Computed values

We ran transition-state theory on RPBE with PBEsol's prefactor on a Cu adatom on Mo(100) (remark: the same calculation in r2SCAN+rVV10 missed its lab check on barriers) and found that its jump rate per path along the easiest diffusion direction at 25 °C is 510 s⁻¹, its jump rate per path along the easiest diffusion direction at 100 °C is 50000 s⁻¹, its jump rate per path along the easiest diffusion direction at 250 °C is 9.3e+06 s⁻¹ and its jump rate per path along the easiest diffusion direction at 400 °C is 1.7e+08 s⁻¹.
We ran transition-state theory on r2SCAN+rVV10 on a single Hf adatom on Al(100) (remark: this method missed its lab check on barriers) and found that its jump rate per path along the easiest diffusion direction at 25 °C is 0.062 s⁻¹, its jump rate per path along the easiest diffusion direction at 100 °C is 34 s⁻¹, its jump rate per path along the easiest diffusion direction at 250 °C is 44000 s⁻¹ and its jump rate per path along the easiest diffusion direction at 400 °C is 2.4e+06 s⁻¹.
When an isolated gold adatom on the (110) surface of copper subjected to 3% tensile biaxial strain is calculated with transition-state theory on r2SCAN+rVV10 (remark: not checked against measurements), the jump rate per path along the easiest diffusion direction at 25 °C is 610000 s⁻¹, the jump rate per path along the easiest diffusion direction at 100 °C is 1.2e+07 s⁻¹, the jump rate per path along the easiest diffusion direction at 250 °C is 3.3e+08 s⁻¹ and the jump rate per path along the easiest diffusion direction at 400 °C is 2.1e+09 s⁻¹.
When a single Nb adatom on Ta(100) is calculated with transition-state theory on r2SCAN+rVV10 (remark: this method missed its lab check on barriers), the jump rate per path along the easiest diffusion direction at 25 °C is 5.2 s⁻¹, the jump rate per path along the easiest diffusion direction at 100 °C is 1200 s⁻¹, the jump rate per path along the easiest diffusion direction at 250 °C is 570000 s⁻¹ and the jump rate per path along the easiest diffusion direction at 400 °C is 1.8e+07 s⁻¹.